DFT results

HSE06, with r2SCAN's spin-orbit correction predicts that Ag2SrSe2 (No. 164) has a computed energy gap of the photodiode's absorbing layer of 1.37 eV.

r2SCAN+rVV10 gives ScBiTeO6 (No. 163) a density of 6.58 g/cm3, an energy relative to the most stable decomposition products of 35 meV/atom and an E_coh per atom of 4.95 eV atom⁻¹.

r²SCAN gives TiGaO3 (No. 162) a ΔH_f of -2.67 eV atom⁻¹.

r²SCAN gives V2Ba2O7 (No. 2) a density of 4.50 g/cm3, an energy relative to the most stable decomposition products of -19 meV/atom and an E_coh per atom of 6.08 eV atom⁻¹.

HSE06 gives Cu2BeSiTe4 (I-4) a computed bandgap of 1.36 eV.

r2SCAN, from the Fermi surface predicts that MgVB4 (P6/mmm) has a mean intraband plasma frequency of 3.75 eV.

r2SCAN+rVV10 predicts that GaGeSb (No. 164) has a modulus of rigidity (G) of 36 GPa and a Young's modulus E of 90 GPa.

r²SCAN predicts that the ordered Mg0.2Zn0.8Ag(103) surface (No. 123) has a WF of 4.33 eV.